First-principles data

F-terminated amorphous HfO₂ (6.7 F nm⁻²), C atom (bonded to 3 H and Si; one of 3 alike) of intact adsorbed SiHMe3, surface concentration Γ = 0.84 nm⁻² / r²SCAN ΔSCF on r²SCAN+rVV10 geometries (remark: its lab check passed, but had no case like this; one small patch, and a learned potential made the glass; the surface is metastable, as it has a lower form) / binding energy E_b of the carbon 1s level with respect to the vacuum level of the surface without adsorbates (calibrated to one measured line): 289.89 eV
a-Al₂O₃ functionalized with OH at 7.2 groups/nm², C atom (in a molecule with no bond to the surface; bonded to H, 2 C and Ru; C-C 1.42 to 1.43 Å, C-Ru 2.19 Å; one of 2 alike) of intact adsorbed tricarbonyl(1,3-cyclohexadiene)ruthenium, surface concentration Γ = 0.90 nm⁻² / PBEsol ΔSCF on r²SCAN+rVV10 geometries (remark: its lab check passed, but had no case like this; one small patch, and a learned potential made the glass; the surface is metastable, as it has a lower form) / binding energy E_b of the carbon 1s level with respect to the vacuum level of the surface without adsorbates (calibrated to one measured line): 290.68 eV